DFT results

compound & space group & functional & magnetization M [μ_B/atom] & experiment \\
\hline
Rh5Sn3 & Pbam & DFT-r2SCAN & 0.00 & - \\
FeNi4 & Cmmm & DFT-r2SCAN & 1.19 & Fe0.2Ni0.8 (alloy, Fm-3m): saturation moment per atom 1.04 μB \\